DFT results

When K2SrS2O8 (R-3m, no. 166) is calculated with DFT-r2SCAN, the effective mass of holes in the a–b plane is 5.5 m₀ and the c-axis hole effective mass is 28 m₀.
When KCmCl4 (P-1, no. 2) is calculated with r2SCAN+rVV10, the hole effective mass at 18° from [1−10] is 4.0 m₀, the hole effective mass at 21° from [110] is 8.7 m₀ and the c-axis hole effective mass is 22 m₀.
When CsCrP2Se5S2 (C2) is calculated with r2SCAN+rVV10, the hole effective mass at 3° from [101] is 0.91 m₀ and the hole effective mass at 18° from [10−1] is 6.6 m₀.
When LiNa3Se2 (P-4m2, no. 115) is calculated with DFT-r2SCAN, the effective mass of holes in the a–b plane is 2.1 m₀ and the c-axis hole effective mass is 2.2 m₀.
When Tc2HgO8 (P-3m1, no. 164) is calculated with r2SCAN+rVV10, the effective mass of holes in the a–b plane is 2.4 m₀ and the c-axis hole effective mass is 6.4 m₀.
When Al3LaH12 (R-3m, no. 166) is calculated with DFT-r2SCAN, the effective mass of holes in the a–b plane is 1.5 m₀ and the c-axis hole effective mass is 0.84 m₀.
We ran r2SCAN+rVV10 on HgTbKBr6 (P-31c, no. 163) and found that its effective mass of holes in the a–b plane is 5.3 m₀ and its c-axis hole effective mass is 38 m₀.
When LiSbOS (Pca21, no. 29) is calculated with r2SCAN+rVV10, the hole mass along the a-axis is 0.65 m₀, the c-axis hole effective mass is 0.81 m₀ and the m_h* (∥ b) is 1.3 m₀.